Q: What does DFT (r2SCAN) give for CdIn4Li4S6Se4Zn (#11)?
A: The net spin moment is 0.0 Bohr magnetons per atom.

Q: What does DFT (r2SCAN) give for La2Zn17 (#166)?
A: The net spin moment is 0.0 Bohr magnetons per atom.

Task: estimate the DFT (r2SCAN) result for Er2NiRuSn2SiTe (P4/nmm) (remark: 4f moments left out).
Answer: net spin moment 0.0 Bohr magnetons per atom

Task: estimate the DFT (r2SCAN) result for K2YF5 (Cmcm).
Answer: net spin moment 0.0 Bohr magnetons per atom

Task: estimate the hybrid DFT (HSE06) result for Ca3Al3TaSi2O14 (P321).
Answer: net spin moment 0.0 Bohr magnetons per atom

Task: estimate the DFT (r2SCAN) result for CaFe2As2 (I4/mmm).
Answer: net spin moment 0.0 Bohr magnetons per atom

Q: What does DFT (r2SCAN) give for C8Lu6Nb3 (#1)?
A: The net spin moment is 0.1 Bohr magnetons per atom.

Q: What does DFT (r2SCAN) give for Ni2P3Si3 (#148)?
A: The net spin moment is 0.0 Bohr magnetons per atom.

Q: What does DFT (r2SCAN) give for Ag11Sb (#12)?
A: The net spin moment is 0.0 Bohr magnetons per atom.

Task: estimate the r2SCAN+rVV10 result for AsKMg (#129).
Answer: net spin moment 0.0 Bohr magnetons per atom

Q: What does DFT (r2SCAN) give for HfTaC2 (I41/amd)?
A: The net spin moment is 0.0 Bohr magnetons per atom.

Task: estimate the r2SCANh result for LiLu15O40Ti7W (#1).
Answer: net spin moment 0.0 Bohr magnetons per atom

Q: What does DFT (r2SCAN) give for Hf2NTl2 (#164)?
A: The net spin moment is 0.0 Bohr magnetons per atom.

Q: What does HSEsol give for CaY2ZnAl2Hf2O12 (I-42d)?
A: The net spin moment is 0.0 Bohr magnetons per atom.

Task: estimate the r2SCAN+U result for Mn2NiO6Ti (#148).
Answer: net spin moment 0.6 Bohr magnetons per atom

Q: What does DFT (r2SCAN) give for Ca2Ga3Ir (#194)?
A: The net spin moment is 0.0 Bohr magnetons per atom.

Q: What does DFT (r2SCAN) give for Pd7Si2Sn (#139)?
A: The net spin moment is 0.0 Bohr magnetons per atom.

Q: What does DFT (r2SCAN) give for B6CdO18Pb8 (#148)?
A: The net spin moment is 0.0 Bohr magnetons per atom.

Q: What does HSE06+D3 give for BiO4Sc (#13)?
A: The net spin moment is 0.0 Bohr magnetons per atom.

Q: What does DFT (r2SCAN) give for CuGd12In3O24 (#148) (remark: the magnetic order is undecided)?
A: The net spin moment is 0.1 Bohr magnetons per atom.

Task: estimate the DFT (r2SCAN) result for HfLi2LuN3 (#160).
Answer: net spin moment 0.0 Bohr magnetons per atom

Task: estimate the r2SCAN+U result for Ti8O15 (P-1).
Answer: net spin moment 0.0 Bohr magnetons per atom

Q: What does DFT (PBEsol) give for CdSnF4 (C2/c)?
A: The net spin moment is 0.0 Bohr magnetons per atom.

Q: What does DFT (r2SCAN) give for GaInRh2 (#225)?
A: The net spin moment is 0.0 Bohr magnetons per atom.